Calculated properties

When Rb4FrBr5 in Immm is calculated with r²SCAN+rVV10 shifted to the HSE06 gap, the photon energy hν at the 1 per micron onset of direct absorption is 5.38 eV, the calculated onset energy in excess of the band gap Eg is 0.12 eV, the photon energy hν at the 10 per micron onset of direct absorption is 6.23 eV, the direct optical absorption coefficient α at λ = 589 nm is 0.00 per μm and the ideal solar cell efficiency η (thickness L = 0.5 μm, direct absorption) is 0.0 %.

We ran r²SCAN+rVV10 shifted to the HSE06 gap on ThCe3K3Se8 in R-3m and found that its photon energy hν at the 1 per micron onset of direct absorption is 3.13 eV, its calculated onset energy in excess of the band gap Eg is 0.12 eV, its photon energy hν at the 10 per micron onset of direct absorption is 4.97 eV, its direct optical absorption coefficient α at λ = 589 nm is 0.00 per μm and its ideal solar cell efficiency η (thickness L = 0.5 μm, direct absorption) is 2.5 %.

When H2Te2O3F4 in Fdd2 is calculated with r²SCAN+rVV10 shifted to the HSE06 gap, the photon energy hν at the 1 per micron onset of direct absorption is 6.15 eV, the calculated onset energy in excess of the band gap Eg is 0.00 eV, the photon energy hν at the 10 per micron onset of direct absorption is 6.18 eV, the direct optical absorption coefficient α at λ = 589 nm is 0.00 per μm and the ideal solar cell efficiency η (thickness L = 0.5 μm, direct absorption) is 0.0 %.

When TaTiFeO6 in P42nm is calculated with r²SCAN+U shifted to the HSE06 gap, the photon energy hν at the 1 per micron onset of direct absorption is 3.75 eV, the calculated onset energy in excess of the band gap Eg is 0.31 eV, the photon energy hν at the 10 per micron onset of direct absorption is 4.07 eV, the direct optical absorption coefficient α at λ = 589 nm is 0.00 per μm and the ideal solar cell efficiency η (thickness L = 0.5 μm, direct absorption) is 0.6 %.